First-principles data

- strontium- and hafnium-codoped wurtzite GaN, with 8.33% and 8.33% of cation sites occupied, respectively, stress-free, one quasi-random Ga40Sr4Hf4N48 cell: HSE06 (remark: this method missed its lab check) calculated E_gap (counting any defect levels) 2.62 eV